First-principles data

At the DFT-r2SCAN level, Sn_Ga with an additional F near the a-SiO<sub>2</sub>/a-InGaZnO<sub>4</sub> interface, model 2 (in the amorphous InGaZnO<sub>4</sub>, 2.5 Å away from interface 1) (remark: one site in one model; includes a wider rearrangement of the stack; not checked against measurements) shows a binding energy (positive if bound) relative to interstitial F 7.0 Å into the amorphous InGaZnO4 (Fermi level at the VBM of amorphous InGaZnO4) of 0.17 eV.